DFT results

compound  system  theory  remark  result
a shorted capacitor of polar (Pca21) Hf0.5Zr0.5O2 (001) between RuAl(110) electrodes  8 cation planes thick, ordered alloy, CsCl-type RuAl strained to fit the film, abrupt single-domain model, polarization counted from cubic fluorite, with 1/2 O removed and 1/2 F added for each outermost cation at its top interface, at the bottom electrode  r2SCAN+rVV10  this method missed its lab check; includes any change in the interface's bonding  ferroelectric modulation of the electron barrier height (polarisation away from minus towards the electrode) 0.00 eV; screening length λ_eff 0.000 angstrom
ferroelectric o-phase (Pca21) Hf0.5Zr0.5O2 (001) layer between two grounded Ti-terminated TiN (111) contacts  8 cation planes thick, ordered alloy, rock-salt TiN strained to fit the film, single domain, polarization counted from cubic fluorite, with Sn in place of all the outermost cations at its top interface, at the bottom electrode  PBEsol on r2SCAN+rVV10 geometries  the same calculation in r2SCAN+rVV10 missed its lab check; an interface reacted; includes any change in the interface's bonding  ferroelectric modulation of the electron barrier height (polarisation away from minus towards the electrode) 0.32 eV
ferroelectric o-phase (Pca21) ZrO2 (001) layer between two grounded N-terminated VN (111) contacts  8 cation planes thick, rock-salt VN strained to fit the film, abrupt single-domain model, polarization counted from cubic fluorite  RPBE on r2SCAN+rVV10 geometries  the same calculation in r2SCAN+rVV10 missed its lab check; the electrode is strained by up to 5.0%; an electrode reconstructed; includes any change in the interface's bonding  ferroelectric modulation of the electron barrier height (polarisation away from minus towards the electrode) -0.85 eV
ferroelectric o-phase (Pca21) Hf0.5Zr0.5O2 (001) layer between two grounded O-terminated IrO2 (100) contacts  8 cation planes thick, ordered alloy, rutile IrO2 strained to fit the film, abrupt single-domain model, polarization counted from cubic fluorite, with 1 O added for each outermost cation at its top interface, at the top electrode  r2SCAN+rVV10  this method missed its lab check; carriers spilled into the film in r2SCAN+rVV10, so barriers and fields reflect a pinned band edge, not the interface; includes any change in the interface's bonding  ferroelectric modulation of the electron barrier height (polarisation away from minus towards the electrode) -1.21 eV; screening length λ_eff -0.115 angstrom
short-circuited TiN(111)/Al0.67Sc0.33N(0001)/TiN(111) capacitor with a wurtzite film and Ti-terminated electrodes  8 cation planes thick, ordered alloy with zigzag chains of the rarer cation, rock-salt TiN strained to fit the film, abrupt single-domain model, with Ru in place of the metal of the electrode's first plane at its top interface, at the bottom electrode  PBEsol on r2SCAN+rVV10 geometries  the same calculation in r2SCAN+rVV10 missed its lab check; the electrode is strained by up to 5.6%; an electrode reconstructed; includes any change in the interface's bonding  ferroelectric modulation of the electron barrier height (polarisation away from minus towards the electrode) -0.88 eV
shorted metal-ferroelectric-metal structure of Pca2_1 ZrO2(111) with Ru(0001) as top and bottom electrodes  6 cation planes thick, hcp Ru strained to fit the film, abrupt single-domain model, polarization counted from cubic fluorite, with 1/2 O removed for each outermost cation at its top interface, at the top electrode  TASK on r2SCAN+rVV10 geometries  the same calculation in r2SCAN+rVV10 missed its lab check; includes any change in the interface's bonding  ferroelectric modulation of the electron barrier height (polarisation away from minus towards the electrode) 0.01 eV
a shorted capacitor of wurtzite Al0.67Sc0.33N (0001) between Mo(110) electrodes  8 cation planes thick, ordered alloy with zigzag chains of the rarer cation, bcc Mo strained to fit the film, single domain, with 1/3 F added for each outermost cation at its top interface, at the bottom electrode  r2SCAN+rVV10  this method missed its lab check; an interface reacted; includes any change in the interface's bonding  ferroelectric modulation of the electron barrier height (polarisation away from minus towards the electrode) -0.38 eV; screening length λ_eff -0.015 angstrom
a shorted capacitor of tetragonal (P4mm) PbZr0.5Ti0.5O3 (001) between Rh(001) electrodes  17 cation planes thick, ending in PbO, ordered alloy, fcc Rh strained to fit the film, single domain  PBEsol with a finer k-mesh on r2SCAN+rVV10 geometries  the same calculation in r2SCAN+rVV10 missed its lab check; the electrode is strained by up to 6.0%; an interface reacted; includes any change in the interface's bonding  ferroelectric modulation of the electron barrier height (polarisation away from minus towards the electrode) -0.04 eV
shorted metal-ferroelectric-metal structure of Pca2_1 Hf0.5Zr0.5O2(001) with Mo(110) as top and bottom electrodes  8 cation planes thick, ordered alloy, bcc Mo strained to fit the film, abrupt single-domain model, polarization counted from cubic fluorite, with Zr in place of all the outermost cations at its top interface, at the top electrode  TASK on r2SCAN+rVV10 geometries  the same calculation in r2SCAN+rVV10 missed its lab check; includes any change in the interface's bonding  ferroelectric modulation of the electron barrier height (polarisation away from minus towards the electrode) -0.41 eV
shorted metal-ferroelectric-metal structure of Pca2_1 HfO2(001) with Mo(110) as top and bottom electrodes  8 cation planes thick, bcc Mo strained to fit the film, abrupt single-domain model, polarization counted from cubic fluorite, with 1/2 H added for each outermost cation at its top interface, at the top electrode  TASK on r2SCAN+rVV10 geometries  the same calculation in r2SCAN+rVV10 missed its lab check; includes any change in the interface's bonding  ferroelectric modulation of the electron barrier height (polarisation away from minus towards the electrode) -0.46 eV
a shorted capacitor of wurtzite Al0.67Sc0.33N (0001) on Mo(110) and under W(110)  8 cation planes thick, ordered alloy with zigzag chains of the rarer cation, bcc Mo and bcc W strained to fit the film, abrupt single-domain model, at the top electrode  LDA on r2SCAN+rVV10 geometries  the same calculation in r2SCAN+rVV10 missed its lab check; includes any change in the interface's bonding  ferroelectric modulation of the electron barrier height (polarisation away from minus towards the electrode) -0.48 eV
a shorted capacitor of polar (Pca21) ZrO2 (001) between Ta(110) electrodes  8 cation planes thick, bcc Ta strained to fit the film, abrupt single-domain model, polarization counted from cubic fluorite  TASK on r2SCAN+rVV10 geometries  the same calculation in r2SCAN+rVV10 missed its lab check; includes any change in the interface's bonding  ferroelectric modulation of the electron barrier height (polarisation away from minus towards the electrode) -0.53 eV
polar o-phase (Pca21) Hf0.5Zr0.5O2 (111) layer between two grounded Rh (111) contacts  6 cation planes thick, ordered alloy, fcc Rh strained to fit the film, abrupt single-domain model, polarization counted from cubic fluorite, with 1/2 H added for each outermost cation at its top interface, at the top electrode  PBEsol with a finer k-mesh on r2SCAN+rVV10 geometries  the same calculation in r2SCAN+rVV10 missed its lab check; includes any change in the interface's bonding  ferroelectric modulation of the electron barrier height (polarisation away from minus towards the electrode) 0.02 eV
ferroelectric o-phase (Pca21) Hf0.5Zr0.5O2 (001) layer between two grounded N-terminated ZrN (111) contacts  8 cation planes thick, ordered alloy, rock-salt ZrN strained to fit the film, abrupt single-domain model, polarization counted from cubic fluorite  TASK on r2SCAN+rVV10 geometries  the same calculation in r2SCAN+rVV10 missed its lab check; the electrode is strained by up to 6.7%; an electrode reconstructed; includes any change in the interface's bonding  ferroelectric modulation of the electron barrier height (polarisation away from minus towards the electrode) -0.51 eV
short-circuited TaC(111)/Ga0.67Sc0.33N(0001)/TaC(111) capacitor with a wurtzite film and C-terminated electrodes  8 cation planes thick, ordered alloy with zigzag chains of the rarer cation, rock-salt TaC strained to fit the film, abrupt single-domain model  RPBE on r2SCAN+rVV10 geometries  the same calculation in r2SCAN+rVV10 missed its lab check; includes any change in the interface's bonding  ferroelectric modulation of the electron barrier height (polarisation away from minus towards the electrode) -0.30 eV
shorted PbTiO3-based FeCAP (P4mm phase, (001) orientation) with Pt(001) electrodes  17 cation planes thick, ending in PbO, fcc Pt strained to fit the film, abrupt single-domain model, with Ba in place of all the outermost cations at its top interface, at the top electrode  LDA on r2SCAN+rVV10 geometries  the same calculation in r2SCAN+rVV10 missed its lab check; carriers spilled into the film in r2SCAN+rVV10, so barriers and fields reflect a pinned band edge, not the interface; includes any change in the interface's bonding  ferroelectric modulation of the electron barrier height (polarisation away from minus towards the electrode) 1.41 eV
a shorted capacitor of polar (Pca21) Hf0.5Zr0.5O2 (001) between Mo-ended MoN(0001) electrodes  8 cation planes thick, ordered alloy, NiAs-type MoN strained to fit the film, abrupt single-domain model, polarization counted from cubic fluorite  TASK on r2SCAN+rVV10 geometries  the same calculation in r2SCAN+rVV10 missed its lab check; the electrode is strained by up to 8.1%; includes any change in the interface's bonding  ferroelectric modulation of the electron barrier height (polarisation away from minus towards the electrode) -1.02 eV
shorted metal-ferroelectric-metal structure of Pca2_1 HfO2(001) with Rh(111) as top and bottom electrodes  8 cation planes thick, fcc Rh strained to fit the film, abrupt single-domain model, polarization counted from cubic fluorite  PBEsol with a finer k-mesh on r2SCAN+rVV10 geometries  the same calculation in r2SCAN+rVV10 missed its lab check; the electrode is strained by up to 5.8%; includes any change in the interface's bonding  ferroelectric modulation of the electron barrier height (polarisation away from minus towards the electrode) -0.68 eV
shorted capacitor of wurtzite Al0.67Sc0.33N (0001) on Pt(111) and under Ti(0001)  8 cation planes thick, ordered alloy with zigzag chains of the rarer cation, fcc Pt and hcp Ti strained to fit the film, single domain, at the top electrode  LDA on r2SCAN+rVV10 geometries  the same calculation in r2SCAN+rVV10 missed its lab check; an electrode reconstructed; an interface reacted; includes any change in the interface's bonding  ferroelectric modulation of the electron barrier height (polarisation away from minus towards the electrode) 0.27 eV
a shorted capacitor of tetragonal (P4mm) BaTiO3 (001) between Pt(001) electrodes  17 cation planes thick, ending in BaO, fcc Pt strained to fit the film, abrupt single-domain model, with Sr in place of all the outermost cations at its top interface, at the top electrode  RPBE on r2SCAN+rVV10 geometries  the same calculation in r2SCAN+rVV10 missed its lab check; includes any change in the interface's bonding  ferroelectric modulation of the electron barrier height (polarisation away from minus towards the electrode) 0.32 eV
thin-film GaN(0001) capacitor (wurtzite phase, MoO2-terminated SrMoO3(001) electrodes, short-circuited)  8 cation planes thick, cubic perovskite SrMoO3 strained to fit the film, abrupt single-domain model  r2SCAN+rVV10  this method missed its lab check; a band edge is near the Fermi level in r2SCAN+rVV10, so carriers may spill into the film; includes any change in the interface's bonding  ferroelectric modulation of the electron barrier height (polarisation away from minus towards the electrode) 1.20 eV; screening length λ_eff 0.042 angstrom
a shorted capacitor of wurtzite GaN (0001) between N-ended VN(111) electrodes  8 cation planes thick, rock-salt VN strained to fit the film, abrupt single-domain model  r2SCAN+rVV10  this method missed its lab check; an electrode reconstructed; sensitive to spin; includes any change in the interface's bonding  ferroelectric modulation of the electron barrier height (polarisation away from minus towards the electrode) -0.33 eV; screening length λ_eff -0.011 angstrom
a shorted capacitor of wurtzite Al0.67Sc0.33N (0001) between Pt(111) electrodes  8 cation planes thick, ordered alloy with zigzag chains of the rarer cation, fcc Pt strained to fit the film, abrupt single-domain model, with 1 N removed and 1 O added for each outermost cation at its top interface, at the top electrode  PBEsol on r2SCAN+rVV10 geometries  the same calculation in r2SCAN+rVV10 missed its lab check; a band edge is near the Fermi level in r2SCAN+rVV10, so carriers may spill into the film; includes any change in the interface's bonding  ferroelectric modulation of the electron barrier height (polarisation away from minus towards the electrode) 1.74 eV
ferroelectric o-phase (Pca21) HfO2 (001) layer between two grounded Ti-terminated TiN (111) contacts  8 cation planes thick, rock-salt TiN strained to fit the film, abrupt single-domain model, polarization counted from cubic fluorite, with 1/2 O removed for each outermost cation at its top interface, at the top electrode  PBEsol with a finer k-mesh on r2SCAN+rVV10 geometries  the same calculation in r2SCAN+rVV10 missed its lab check; electrons in the film probably pin an interface's barrier; includes any change in the interface's bonding  ferroelectric modulation of the electron barrier height (polarisation away from minus towards the electrode) 0.69 eV